{"formula": "InAu4Mg2Y", "sg": "R-3m, #166", "xc": "r²SCAN", "modulus of elasticity in shear [GPa]": 28.7, "Young's modulus E [GPa]": 77.0, "Poisson's ratio": 0.34, "D_calc [g/cm3]": 10.8, "modulus of hydrostatic compression [GPa]": 78.4, "A^U": 1.2}
{"formula": "Ga4Mg7Sr3", "sg": "C2/m, #12", "xc": "r²SCAN", "modulus of elasticity in shear [GPa]": 26.2, "Young's modulus E [GPa]": 64.2, "Poisson's ratio": 0.23, "D_calc [g/cm3]": 3.36, "modulus of hydrostatic compression [GPa]": 38.6, "A^U": 0.97}
{"formula": "Zn2Ir2B", "sg": "P4/mbm, #127", "xc": "r²SCAN", "modulus of elasticity in shear [GPa]": 76.2, "Young's modulus E [GPa]": 205, "Poisson's ratio": 0.34, "D_calc [g/cm3]": 13.1, "modulus of hydrostatic compression [GPa]": 213, "A^U": 0.58}
{"formula": "Tl2CeAg2S4", "sg": "C2/m", "xc": "r2SCAN+rVV10", "modulus of elasticity in shear [GPa]": 18.4, "Young's modulus E [GPa]": 48.8, "Poisson's ratio": 0.32, "D_calc [g/cm3]": 6.85, "modulus of hydrostatic compression [GPa]": 45.5, "A^U": 0.37}
{"formula": "VCr2AlB4", "sg": "Pmmm", "xc": "r²SCAN", "modulus of elasticity in shear [GPa]": 201, "Young's modulus E [GPa]": 457, "Poisson's ratio": 0.13, "D_calc [g/cm3]": 5.29, "modulus of hydrostatic compression [GPa]": 206, "A^U": 0.09}
{"formula": "Sn5Cu6Yb3", "sg": "Immm, #71", "xc": "r²SCAN", "modulus of elasticity in shear [GPa]": 42.8, "Young's modulus E [GPa]": 109, "Poisson's ratio": 0.28, "D_calc [g/cm3]": 9.16, "modulus of hydrostatic compression [GPa]": 80.7, "A^U": 0.22}
{"formula": "C6H12Cl2MnN4O2", "sg": "P21/c", "xc": "r2SCAN+rVV10", "modulus of elasticity in shear [GPa]": 5.5, "Young's modulus E [GPa]": 14.8, "Poisson's ratio": 0.35, "D_calc [g/cm3]": 1.74, "modulus of hydrostatic compression [GPa]": 15.5, "A^U": 1.6}
{"formula": "Pd7Y3Ge4", "sg": "C2/m, #12", "xc": "r²SCAN", "modulus of elasticity in shear [GPa]": 48.2, "Young's modulus E [GPa]": 129, "Poisson's ratio": 0.33, "D_calc [g/cm3]": 8.71, "modulus of hydrostatic compression [GPa]": 128, "A^U": 0.32}
{"formula": "CuC6O6S2F4·6H2O", "sg": "P-1, #2", "xc": "r2SCAN+rVV10", "modulus of elasticity in shear [GPa]": 7.5, "Young's modulus E [GPa]": 19.9, "Poisson's ratio": 0.32, "D_calc [g/cm3]": 2.20, "modulus of hydrostatic compression [GPa]": 12.6, "A^U": 5.7}
{"formula": "SnTi", "sg": "Pnma, #62", "xc": "r²SCAN", "modulus of elasticity in shear [GPa]": 40.3, "Young's modulus E [GPa]": 107, "Poisson's ratio": 0.33, "D_calc [g/cm3]": 6.85, "modulus of hydrostatic compression [GPa]": 101, "A^U": 1.2}
{"formula": "MnMg7", "sg": "P-6m2, #187", "xc": "r²SCAN", "modulus of elasticity in shear [GPa]": 27.9, "Young's modulus E [GPa]": 68.6, "Poisson's ratio": 0.23, "D_calc [g/cm3]": 2.18, "modulus of hydrostatic compression [GPa]": 42.2, "A^U": 0.10}
{"formula": "Cu3Se4", "sg": "C2/m, #12", "xc": "r²SCAN", "modulus of elasticity in shear [GPa]": 17.7, "Young's modulus E [GPa]": 49.4, "Poisson's ratio": 0.39, "D_calc [g/cm3]": 6.45, "modulus of hydrostatic compression [GPa]": 75.7, "A^U": 2.7}